According to r2SCAN ΔSCF on r2SCAN+rVV10 geometries, a Cl atom (in Cl4Ta; bonded to Ta, and to Ru of the surface; one of 3 alike) of the adsorbed product of the step TaCl5 → TaCl4* + Cl* on pristine ruthenium (0001) substrate (θ = 0.99 nm⁻²) (remark: not checked against measurements; the product may have lower forms) has a Cl 2p3/2 binding energy plus the adsorbate-free surface's work function, minus the mean 2p3/2 binding energy of the inequivalent Cl atoms bonded to Ta in gaseous TaCl5 of -2.09 eV, an initial-state part of the Cl 2p3/2 shift (relative to Cl bonded to Ta in gaseous TaCl5, the mean over its unlike such atoms, after adding the adsorbate-free surface's work function) of 0.30 eV and a final-state (screening) part of the Cl 2p3/2 shift (relative to Cl bonded to Ta in gaseous TaCl5, the mean over its unlike such atoms, after adding the adsorbate-free surface's work function) of -2.39 eV.

At the r2SCAN ΔSCF on r2SCAN+rVV10 geometries level, a Cl atom (bonded to Si of the surface) of reacted HfCl4 (split into Cl3Hf (on O) and Cl (on Si)) on dried amorphous SiO2, with strained, exposed Si and 1.4 free OH per nm² (coverage 0.69 per nm²) (remark: not checked against measurements; one small patch, and a learned potential made the glass; the surface is metastable, as it has a lower form; other products may be lower) shows a Cl 2p3/2 XPS chemical shift referenced to the Cl atom bonded to Hf in the free HfCl4 molecule of -0.13 eV, an initial-state component of the Cl 2p3/2 binding energy shift with respect to Cl bound to Hf in gaseous HfCl4 of 0.17 eV and a final-state component ΔE_final of the Cl 2p3/2 shift from Cl bonded to Hf in HfCl4 gas of -0.30 eV.